| Crystal | System | Method | Remark | Removal energy of the most easily removed site found, with surface species providing any ligands [eV] |
|---|---|---|---|---|
| initially bare Al(100), after adsorbing 0.8 Br per nm² | removal of one surface atom as AlBr(g), 1.27 nm² cell | rev-vdW-DF2//r2SCAN+rVV10 | not checked against measurements; an upper bound | 2.03 |
| InP(110) surface carrying 20.4 adsorbed fluorine atoms per nm², with no adsorbates beforehand | removal of one surface atom as InF(g), simulation cell with a 1.47 nm² cross-section parallel to the surface | RPBE//r2SCAN+rVV10 | not checked against measurements; a rebuilt layer, which a real surface needn't reach; an upper bound | 2.51 |
| 4H-SiC(000-1), with one H on each top C atom, after adsorbing 4.1 HF per nm² | removal of one surface atom as SiF3(g), 0.98 nm² cell | HSE06//r2SCAN+rVV10 | not checked against measurements; a rebuilt layer, which a real surface needn't reach; an upper bound; on the hexagonally stacked one of this polytype's two terraces | 3.82 |
| AlN(0001), with NH2 on three in four of the top Al atoms and NH3 on the rest, after replacing 9.0 NH2 per nm² by Br | removal of one surface atom as AlBr3(g), 1.00 nm² cell | RPBE//r2SCAN+rVV10 | not checked against measurements; a rebuilt layer, which a real surface needn't reach; an upper bound; the polar slab has an unscreened field | -0.03 |
| Si0.5Ge0.5(100)-(2×1), with one H on each dimer atom, after adsorbing 3.3 HCl per nm² | removal of one surface atom as GeH2(g), 1.23 nm² cell | HSE06//r2SCAN+rVV10 | not checked against measurements; a rebuilt layer, which a real surface needn't reach; an upper bound; one random arrangement of the alloy | 2.67 |
| bare tetragonal SrTiO3(001), SrO-ended, after 2.5 O per nm² were each replaced by 2 Br | removal of one surface atom as SrBr2(g), simulation cell with a 1.21 nm² cross-section parallel to the surface | HSE06//r2SCAN+rVV10 | not checked against measurements; a rebuilt layer, which a real surface needn't reach; an upper bound | 2.90 |
| Ge(100)-(2×1), with one H on each dimer atom, after adsorbing 3.1 O per nm² | removal of one surface atom as GeO(g), 1.28 nm² cell | rev-vdW-DF2//r2SCAN+rVV10 | not checked against measurements; a rebuilt layer, which a real surface needn't reach; an upper bound | 3.41 |
| initially bare ZrN(100) after substitution of 4.8 N per nm², each by 3 Cl | removal of one surface atom as ZrCl(g), simulation cell with a 0.84 nm² cross-section parallel to the surface | RPBE//r2SCAN+rVV10 | not checked against measurements; a rebuilt layer, which a real surface needn't reach; an upper bound | 4.72 |
| initially bare Au(111), after adsorbing 27.5 O per nm² | removal of one surface atom as AuO(g), 0.87 nm² cell | r2SCAN+rVV10 | not checked against measurements; a rebuilt layer, which a real surface needn't reach; an upper bound | 5.21 |
| initially clean α-MoO3(010) surface after adsorption of 5.4 HBr molecules per nm² | removal of one surface atom as H2O(g), simulation cell with a 1.29 nm² cross-section parallel to the surface | RPBE//r2SCAN+rVV10 | not checked against measurements; a rebuilt layer, which a real surface needn't reach; an upper bound; the slab may be too thin | 1.31 |
| rhodium (100) surface, bare before adsorption, with 3.5 × 10¹⁴ Br atoms/cm² adsorbed | removal of one surface atom as RhBr3(g), simulation cell with a 1.15 nm² cross-section parallel to the surface | RPBE//r2SCAN+rVV10 | not checked against measurements; an upper bound | 6.02 |
| GaAs(110) surface carrying 17.7 adsorbed chlorine atoms per nm², with no adsorbates beforehand | removal of one surface atom as AsCl3(g), simulation cell with a 1.35 nm² cross-section parallel to the surface | HSE06//r2SCAN+rVV10 | not checked against measurements; a rebuilt layer, which a real surface needn't reach; an upper bound | -0.08 |